DFT results

hexagonal SrLiP (P6̄m2) / DD-RSH-CAM with spin-orbit coupling / calculated minimum direct energy gap less the fundamental gap with the dielectric-dependent range-separated hybrid DD-RSH-CAM 0.25 eV
NiTa4N3 (P63/mmc) / DFT (r2SCAN) / mean atomic volume 11.8 Å^3/atom
tetragonal BeCo₂ (I4/mcm), double counting: fixed, bands: pbesol, kelvin: 600 / PBEsol+DMFT at 600 K with a fixed double counting, paramagnetic / DMFT-calculated electronic gap of the paramagnet 0.0 eV / DMFT mass enhancement 1.95 / DMFT Sommerfeld coefficient Cel/T per formula unit 50.5 mJ/(mol K²) / maximum persistent local moment μ_loc (one Cartesian component, paramagnetic DMFT) 0.60 Bohr magnetons / largest single-axis instantaneous local moment from dynamical mean-field theory 1.48 Bohr magnetons
tetragonal TcNdAsO (P4/nmm) / DFT (r2SCAN) (remark: 4f moments left out; the magnetic order is undecided) / site magnetic moment (max.) 0.73 Bohr magnetons / magnetic polarization J 0.13 T / absolute value of the spin polarization at EF 14 % / lowest energy among non-FM spin configurations, referenced to FM 0.0 meV per magnetic atom
Ruddlesden-Popper Al₂La₂SrO₇ (I4/mmm) / DFT (r2SCAN) / heat of formation -3.51 eV atom⁻¹
trigonal SnOHBr (P3) / r2SCAN+rVV10 / net spin moment 0.00 Bohr magnetons per atom
orthorhombic Ru₄CaSrAs₄ (Cmmm) / DFT (r2SCAN) / net spin moment 0.00 Bohr magnetons per atom
monoclinic ZnBaSbTe₄ (P2₁/m) / DFT (r2SCAN) / calculated E_gap 0.00 eV
orthorhombic Fe₃Cs₅O₆ (P2₁2₁2₁) / r2SCAN+U / stabilization energy of the most stable spin configuration found, collinear or not, relative to the trial's own configuration 0.0 meV per magnetic atom / stabilisation energy of non-collinear magnetic order at fixed crystal structure 0.0 meV per magnetic atom / stabilisation energy of non-collinear magnetic order with respect to the lowest-energy collinear order 0.0 meV per magnetic atom / energy gain of noncoplanar order over the lowest coplanar or collinear state 0.0 meV per magnetic atom / EFM − E_min (minimum over collinear and non-collinear orders) 183 meV per magnetic atom / μ₀M (noncollinearity allowed) 0.11 T
monoclinic SnBi₂Te₅ (C2) / r2SCAN+rVV10 / calculated E_gap 0.38 eV
monoclinic WNbSrTe₅ (Pm) / DFT (r2SCAN) / net spin moment 0.03 Bohr magnetons per atom
orthorhombic SiSe (P222₁) / r2SCAN+rVV10 / net spin moment 0.00 Bohr magnetons per atom
orthorhombic In₂HgAg₅ (Amm2) / r2SCAN+rVV10 / mean atomic volume 18.6 Å^3/atom
tetragonal MoMn₂O₅ (I4₁/amd) / DFT (r2SCAN) / site magnetic moment (max.) 4.08 Bohr magnetons / magnetic polarization J 0.00 T / lowest energy among non-FM spin configurations, referenced to FM -80 meV per magnetic atom
rhombohedral VInTe₃ (R3̄m) / r2SCAN+rVV10 / mass per unit volume 5.76 g/cm³ / E_compound − E_competing phases 44 meV atom⁻¹ / cohesion energy 3.48 eV atom⁻¹
orthorhombic Rb₃SeS₂ (Immm), start: HSE06 / G0W0@HSE06 / lowest direct HSE06+G0W0 bandgap 4.18 eV / G0W0 offset of the lowest direct gap above the band gap (HSE06 starting point) 0.24 eV
monoclinic Sn₂GeAs₄ (C2/m) / r2SCAN+rVV10 / net spin moment 0.00 Bohr magnetons per atom
monoclinic Cu₂CoGeAs₃ (P2/c) / r2SCAN+rVV10 / heat of formation 0.07 eV atom⁻¹
trigonal NiCo₂Fe (P3̄m1) / DFT (r2SCAN) / mass per unit volume 8.66 g/cm³ / E_compound − E_competing phases 84 meV atom⁻¹ / cohesion energy 4.73 eV atom⁻¹ / density of states at the Fermi energy 0.82 per eV per atom
tetragonal Ga₂BeTe₂ (I4̄m2) / r2SCAN+rVV10 / net spin moment 0.00 Bohr magnetons per atom
monoclinic IrPtBr₇ (C2/c) / r2SCAN+rVV10 / net spin moment 0.00 Bohr magnetons per atom
tetragonal AuAs₂P (103) (I4̄2d) / r2SCAN+rVV10 / work function φ 4.95 eV
orthorhombic ReLuN₃ (110) (Pnma) / DFT (r2SCAN) / surface energy γ 1.36 J/m2
triclinic Ti₂P₄TeSe₁₁ (P1) / r2SCANh / heat of formation -0.52 eV atom⁻¹
orthorhombic NbCo₂SrN₃ (Cmcm) / DFT (r2SCAN) (remark: the magnetic order is undecided) / net spin moment 0.61 Bohr magnetons per atom
tetragonal CeLiO₂ (P4/mmm) / DFT (r2SCAN) / mass per unit volume 6.18 g/cm³ / E_compound − E_competing phases 123 meV atom⁻¹ / cohesion energy 5.71 eV atom⁻¹ / density of states at the Fermi energy 0.17 per eV per atom
FeB3 (P21/m) / DFT (r2SCAN) / site magnetic moment (max.) 0.59 Bohr magnetons / magnetic polarization J 0.00 T / absolute value of the spin polarization at EF 0.00 % / lowest energy among non-FM spin configurations, referenced to FM -36 meV per magnetic atom
tetragonal Fe₄Nb₄TaAs₄ (210) (I4/m) / DFT (r2SCAN) / surface energy γ 1.76 J/m2
tetragonal ScGeNbO₆ (P4₂nm) / DFT (r2SCAN) / net spin moment 0.00 Bohr magnetons per atom
trigonal Bi₂Ge₂Te₅ / r2SCAN+D4 / shear elastic modulus 23 GPa / Young's modulus E 55 GPa
monoclinic W₂TiO₇ (Pc) / r2SCAN+U+rVV10 / net spin moment 0.00 Bohr magnetons per atom
ZrB3 (P-3m1) / DFT (r2SCAN) / calculated E_gap 0.00 eV